First-principles data

We ran PBE+D4 on InAlO3 (R32) (-3% biaxial strain in the (0001) plane) and found that its computed band-gap energy is 2.9 eV.
When MgZn4S3Se2 (R3m) (-1.6% (0001) biaxial strain) is calculated with PET-MAD-S 1.6+D3(BJ) (machine-learned potential), the strain-induced change in total energy is 4.629 meV atom⁻¹ and the average in-plane normal stress (+ tensile, − compressive) is -2.235 GPa.